DFT results

- Ga4Ir3La2Pd (P-4m2, no. 115): r²SCAN average imaginary part of the interband relative permittivity (800–2500 nm) 41
- LaMg6Zn6 (Immm, no. 71): r²SCAN average Bader volume of La 26.1 Å3, average Bader volume of Mg 8.1 Å3, average Bader volume of Zn 27.2 Å3
- F2O3Pt2 (P-1, no. 2): r²SCAN n(Pt 5d) per atom summed over filled states 7.6, centre of gravity of the occupied Pt 5d states with respect to the Fermi energy -4.72 eV, n(O 2p) per atom summed over filled states 4.8, centre of gravity of the occupied O 2p states with respect to the Fermi energy -4.79 eV, n(F 2p) per atom summed over filled states 5.5, centre of gravity of the occupied F 2p states with respect to the Fermi energy -5.98 eV
- AuCs2O4Pd (Amm2, no. 38): r²SCAN m_h* along a 0.54 m_e, hole effective mass along [010] 13 m_e, c-axis hole effective mass 20 m_e
- Fe2Mo Laves phase (P63/mmc, no. 194): r²SCAN Mo local moment 0.15 μB
- O6Se2Sn (P21/c, no. 14): r²SCAN bandgap pressure coefficient α_P 105 meV/GPa, calculated bandgap volume deformation potential α_V -3.75 eV, calculated direct-gap volume deformation potential a_V -3.16 eV, bulk modulus 35.8 GPa
- GaPt2Sb (P-6m2, no. 187): r²SCAN Pt-5d N(E_F) per eV per Pt atom 0.25, Ga-4s N(E_F) per eV per Ga atom 0.063, Ga-4p N(E_F) per eV per Ga atom 0.25, Sb-5s N(E_F) per eV per Sb atom 0.062, Sb-5p N(E_F) per eV per Sb atom 0.44
- Bi2CrInO6 (P21/c, no. 14): r²SCAN+U shifted to the HSE06 gap long-wavelength refractive index 2.41, ε_∞ 5.79, real refractive index (589 nm) 2.51, long-wavelength birefringence 0.032, optical birefringence at 589 nm 0.034, Abbe number (ν_d) 18
- Al3CuRu2 (Cmmm, no. 65): r²SCAN DOS at the Fermi level 0.32 per eV per atom
- ordered YNi2Sb0.5As1.5 (P-4m2, no. 115): r²SCAN NN Ni–As separation 2.30 angstrom, NN Ni–Sb separation 2.47 angstrom, NN Y–Ni separation 3.04 angstrom
- Er3K4NdSe8 (R-3m, no. 166): r²SCAN+rVV10 E_hull 5 meV atom⁻¹, crystallographic density D_x 5.22 g/cm^3
- Br3FeLi (Ama2, no. 40): r²SCAN+U+rVV10 NN Fe–Br separation 2.48 angstrom, NN Li–Br separation 2.50 angstrom
- ordered Mg2In2.5Ga0.5 (P4/mmm, no. 123): r²SCAN stiffness coefficient c11 76.0 GPa, stiffness coefficient c12 33.8 GPa, stiffness coefficient c13 32.5 GPa, stiffness coefficient c33 84.2 GPa, stiffness coefficient c44 14.3 GPa, stiffness coefficient c66 20.1 GPa
- O2Sc2Se (P63/mmc, no. 194): r²SCAN Pugh's ratio B/G 1.93, longitudinal speed of sound 7.08 km s⁻¹, shear sound velocity 3.92 km s⁻¹, average sound velocity 4.37 km s⁻¹, θ_Debye 536 K, κ_L,min 1.4 W/m·K
- Co2PdSe12Sn4 (C2/m, no. 12): r²SCAN+rVV10 calculated E_g^dir 0.30 eV, calculated E_g (with SOC) 0.09 eV
- AmCo4O8 (C2/m, no. 12): r²SCAN+U average volume per atom 11.1 Å³/atom
- RbRhSe2 (R-3m, no. 166): r²SCAN bandgap pressure coefficient α_P 14.9 meV/GPa, calculated bandgap volume deformation potential α_V -0.85 eV, calculated direct-gap volume deformation potential a_V -0.60 eV, bulk modulus 57.0 GPa
- AgNpScSe4 (Imma, no. 74): r²SCAN+rVV10 electric field gradient (EFG) V_zz at silver nuclei -3.60 ×10²¹ V/m², η of the EFG at Ag 0.38, electric field gradient (EFG) V_zz at scandium nuclei -0.21 ×10²¹ V/m², η of the EFG at Sc 0.88, modulus of the scandium nuclear quadrupole coupling e²Qq/h 1.13 MHz, position of the highest-frequency peak in the scandium NQR spectrum 0.222 MHz
- PaS8Sb3Tl3 (R-3m, no. 166): r²SCAN+rVV10 average Tl Bader charge 0.61 e, average Pa Bader charge 2.20 e, average Sb Bader charge 1.29 e, average S Bader charge -0.98 e
- Er2K2PaS6 (C2/m, no. 12): r²SCAN+rVV10 hole band mass in a direction inclined at 4° to [100] 30 m_e
- CaO4Te (Pbcn, no. 60): r²SCAN shifted to the HSE06 gap long-wavelength refractive index 1.80, ε_∞ 3.25, real refractive index (589 nm) 1.83, long-wavelength birefringence 0.056, optical birefringence at 589 nm 0.061, Abbe number (ν_d) 41
- La2NiPt (P21/m): r²SCAN shear modulus of elasticity 17.3 GPa, tensile modulus 48.2 GPa, Poisson's ratio 0.39, crystallographic density D_x 9.15 g/cm^3, bulk modulus 73.1 GPa, universal anisotropic index 0.65
- La2Se4Sr (Fd-3m, no. 227): r²SCAN+rVV10 Pugh's ratio B/G 5.84, longitudinal speed of sound 3.49 km s⁻¹, shear sound velocity 1.30 km s⁻¹, average sound velocity 1.48 km s⁻¹, θ_Debye 134 K, κ_L,min 0.31 W/m·K
- Mg30MnO32V (P4/mmm, no. 123): r²SCAN+U Mn local moment 4.16 μB, V local moment -2.18 μB